the gas-phase dissociative ionization e⁻ + TiClI → TiI⁺ + Cl + 2 e⁻
functional: PBE0-D3(BJ)//ωB97X-D3(BJ)
remark: not checked against measurements
0 K thermochemical threshold energy: 11.79 eV

amorphous InGaZnO4 of low density (5.53 g/cm³), Zn atom (bonded to 4 O; 3.34 Å from the defect) at an O vacancy holding one H (charge +1; as H on metal; the missing O was bonded to 1 Ga and 2 Zn; nearest metals Ga at 1.7 Å, Zn at 1.8 Å, Zn at 2.4 Å, Zn at 3.3 Å and Zn at 3.4 Å)
functional: r2SCAN meta-GGA
remark: not checked against measurements; a learned potential made the glass; without the cell's charged background, about 0.2 eV higher per unit of positive charge; with the core hole its sign may differ
initial-state Zn 1s core-level binding energy shift relative to the Zn average in the defect-free film: 0.46 eV
Zn 1s binding energy shift in the initial-state approximation, relative to the same atom without the defect: 0.51 eV

SiO$_{2}$ (amorphous, 4.1 surface OH per nm²), N atom (in C3H10N, which has no bond to the surface; bonded to 2 H and 2 C; donating 2 H bonds to O) of reacted HNEtMe (turned into C3H10N (with H from the slab, with no bond to the surface)), coverage 0.69 per nm²
functional: HSE06 ΔSCF on r2SCAN+rVV10 geometries
remark: not checked against measurements; one small patch, and a learned potential made the glass; the surface is metastable, as it has a lower form; other products may be lower
core-level N 1s binding-energy shift (relative to N bonded to H and 2 C in gaseous HNEtMe): 2.24 eV

Ge(100) slab with Cl surface coverage of 12.5 atoms per square nanometre, built from the bare p(2×2) surface with buckled dimers, reaction Cl(g) → Cl(surface), 1.28 nm² cell
functional: rev-vdW-DF2//r2SCAN+rVV10
remark: r2SCAN+rVV10 missed its lab check on metals; a rebuilt layer, which a real surface needn't reach
average ΔE of reaction over the coverage range from zero to the present coverage: -3.02 eV